{"compound": "N dangling bond (backed by two Si) with S in place of the N near the interface of SiO2 on Si3N4", "system": "distance from interface 1 into the amorphous Si3N4: 4.4 Å", "method": "HSE06", "remark": "one site in one model; shallow levels aren't counted", "energetically favored charge state with the Fermi level at the top of the valence band of amorphous Si3N4 [e]": 2, "equilibrium defect charge in the n-type limit, EF = EC of amorphous Si3N4 [e]": 0.00}